Within PBEsol, MoTa in R-3m is found to have a density of states within about 0.2 eV of the Fermi energy of 0.965 states/eV per atom.
Within r²SCAN, Ti3Zr2N5 in C2/m is found to have a density of states within about 0.2 eV of the Fermi energy of 0.403 states/eV per atom.
PFeO3 in P4mm (at 5 GPa) was studied in PBE, where its density of states within about 0.2 eV of the Fermi energy equals 0.173 states/eV per atom, its spin polarization P close to the Fermi level equals -17.43 % and its maximum spin magnetic moment on a single atom equals 3.807 Bohr magnetons.
Within PBE, ZnGeAs2 in R3m is found to have a density of states within about 0.2 eV of the Fermi energy of 0.172 states/eV per atom, an average Fermi velocity of 4.424 10⁵ m/s and an energy relative to the I-42d phase of 57.74 meV atom⁻¹.
Ni4GeSi3 in Pm (+3% biaxial strain in the (001) plane) was studied in r²SCAN, where its density of states within about 0.2 eV of the Fermi energy equals 0.263 states/eV per atom.
Within PBEsol, MoTi in R-3m is found to have a density of states within about 0.2 eV of the Fermi energy of 1.239 states/eV per atom.
Within MS2, face-centered cubic elemental lithium (+3% biaxial strain in the (111) plane) is found to have a density of states within about 0.2 eV of the Fermi energy of 0.473 states/eV per atom, an average Fermi velocity of 8.323 10⁵ m/s, an energy difference ΔE with respect to the unstrained lattice of 3.613 meV atom⁻¹ and an average of the two in-plane principal stresses (tension taken as positive) of 0.880 GPa.
Nb2Zr2HfC2N3 in Imm2 (+1.6% uniaxial strain along [100]) was studied in PBEsol, where its density of states within about 0.2 eV of the Fermi energy equals 0.321 states/eV per atom, its energy difference ΔE with respect to the unstrained lattice equals 3.711 meV atom⁻¹ and its σ (uniaxial, tension positive) equals 6.666 GPa.
Cu2Na in Fd-3m (on the lattice of NaPt2) was studied in PBEsol, where its density of states within about 0.2 eV of the Fermi energy equals 0.314 states/eV per atom, its arithmetic mean of the Voigt and Reuss shear moduli equals 24.22 GPa, its E_Hill equals 57.99 GPa, its C11 equals 61.19 GPa, its C12 equals 17.31 GPa and its C44 equals 25.87 GPa.
Within PBE, NbNiS4 in P-6m2 (+2.4% biaxial strain in the (0001) plane, other dimensions held) is found to have a density of states within about 0.2 eV of the Fermi energy of 0.533 states/eV per atom.
Mg2Cd2S3Te in Pmmm (at 4 GPa) was studied in r2SCAN+D4, where its density of states within about 0.2 eV of the Fermi energy equals 0.053 states/eV per atom.
Ce2TeS in P4/mmm was studied in PBE (remark: doubtful), where its density of states within about 0.2 eV of the Fermi energy equals 3.269 states/eV per atom and its spin polarization P close to the Fermi level equals 65.85 %.
Within BLYP, GaCa3 in Fm-3m (at 4 GPa) is found to have a density of states within about 0.2 eV of the Fermi energy of 0.730 states/eV per atom and an average Fermi velocity of 3.417 10⁵ m/s.
Within PBEsol, CsCl-type PdZr is found to have a density of states within about 0.2 eV of the Fermi energy of 1.137 states/eV per atom and an average Fermi velocity of 5.004 10⁵ m/s.
Within LAK, BiLaK in I4/mmm is found to have a density of states within about 0.2 eV of the Fermi energy of 0.461 states/eV per atom.
GaZn3Ni3Sb in Amm2 was studied in LAK, where its density of states within about 0.2 eV of the Fermi energy equals 0.385 states/eV per atom.
Cu2NF in P-4m2 was studied in r2SCAN+D3(BJ), where its density of states within about 0.2 eV of the Fermi energy equals 0.301 states/eV per atom and its average Fermi velocity equals 3.767 10⁵ m/s.
Ni2FeGe in P4/mmm (+2% biaxial strain in the (001) plane) was studied in PBE (remark: not the ground state), where its density of states within about 0.2 eV of the Fermi energy equals 0.842 states/eV per atom, its average Fermi velocity equals 2.166 10⁵ m/s, its spin polarization P close to the Fermi level equals -50.30 %, its maximum spin magnetic moment on a single atom equals 2.281 Bohr magnetons, its energy difference ΔE with respect to the unstrained lattice equals 7.196 meV atom⁻¹ and its average of the two in-plane principal stresses (tension taken as positive) equals 4.733 GPa.
NiTiSi4 in R-3m (+0.5% uniaxial strain along [11-20]) was studied in PBEsol, where its density of states within about 0.2 eV of the Fermi energy equals 0.343 states/eV per atom, its energy difference ΔE with respect to the unstrained lattice equals 0.184 meV atom⁻¹ and its σ (uniaxial, tension positive) equals 0.778 GPa.
Within BLYP, OsNbO4 in Cmmm is found to have a density of states within about 0.2 eV of the Fermi energy of 0.543 states/eV per atom.
KLaTiNbO6 in F-43m was studied in r²SCAN, where its density of states within about 0.2 eV of the Fermi energy equals 0.210 states/eV per atom.
Within PBE, SiIn in I-4m2 is found to have a density of states within about 0.2 eV of the Fermi energy of 0.508 states/eV per atom and an average Fermi velocity of 9.980 10⁵ m/s.
Within PBE, GeSi4C4Sn in P3m1 (+1.6% biaxial strain in the (11-20) plane) is found to have a density of states within about 0.2 eV of the Fermi energy of 0.148 states/eV per atom, an energy difference ΔE with respect to the unstrained lattice of 6.913 meV atom⁻¹ and an average of the two in-plane principal stresses (tension taken as positive) of 5.252 GPa.
CrTi2N3 in Immm (+1.5% shear strain between [100] and [010]) was studied in PBE, where its density of states within about 0.2 eV of the Fermi energy equals 0.374 states/eV per atom, its spin polarization P close to the Fermi level equals -19.29 %, its maximum spin magnetic moment on a single atom equals 2.190 Bohr magnetons, its energy difference ΔE with respect to the unstrained lattice equals 0.964 meV atom⁻¹ and its shear stress component equals 2.194 GPa.